{"formula": "delafossite CuInO2", "sg": "R-3m", "xc": "B3LYP", "calculated band gap [eV]": 2.1}
{"formula": "rock-salt titanium(III) nitride", "xc": "r²SCAN", "E_form [eV/atom]": -2.0, "experiment": "formation enthalpy -336.6 kJ/mol (face-centred cubic, 298 K)"}
{"formula": "HfZrCO", "sg": "P3m1", "xc": "PBEsol", "average volume per atom [Å^3/atom]": 12}
{"formula": "MgZn2SeTe2", "sg": "I-4m2", "xc": "PBEsol", "lowest zone-center optical phonon frequency (negative if imaginary) [cm^-1]": 46.00, "mean electronic dielectric constant ε∞": 7.386, "average lattice thermal conductivity at room temperature [W/m·K]": 6.981, "phonon thermal conductivity κph in the plane normal to c at room temperature [W/m·K]": 8.059, "isotopically pure lattice thermal conductivity κ_pure at room temperature, averaged over x, y and z [W/m·K]": 7.181, "polarization-averaged long-wavelength refractive index": 2.718}
{"formula": "antifluorite disodium telluride", "xc": "PBEsol+D3(BJ)", "remark": "without LO-TO splitting", "highest Γ-point phonon frequency [cm^-1]": 167}
{"formula": "zinc-blende InP", "sg": "F-43m", "case": "at 1.5 GPa", "xc": "GLLB-SC", "calculated band gap [eV]": 1.6, "experiment": "InP (cubic (-43m), F-43m) at ambient pressure: band gap 1.35 eV"}
{"formula": "AlGaF6", "sg": "R-3", "xc": "revTPSS", "calculated band gap [eV]": 6.4}
{"formula": "zinc-blende BP", "sg": "F-43m", "case": "+1.12% shear strain between [110] and [001]", "xc": "PBE+D4", "hole effective mass mh* harmonically averaged over directions [m_e]": 0.281, "total energy per atom referenced to zero strain [meV atom⁻¹]": 0.874, "tangential stress [GPa]": 2.189}